Simulation summary

Ta3WMo in C2/m, (110) surface, 8.6 Å film by BEEF-vdW (remark: doubtful: it includes the strain energy of another functional's geometry) -> surface energy per unit area 3.2 J m⁻²
IrCo2Ga(110) slab in F-43m, 6.2 Å film by HSE12s (remark: doubtful: it includes the strain energy of another functional's geometry) -> surface energy per unit area 1.4 J m⁻²
BaHfAs2(11-20) slab in R-3m, 4.0 Å film by PET-OMat-S (machine-learned potential) -> surface energy per unit area 0.5 J m⁻²
NbNiAl2(110) slab in P4/mmm, 10.1 Å film by WC (remark: doubtful: it includes the strain energy of another functional's geometry) -> surface energy per unit area 1.9 J m⁻²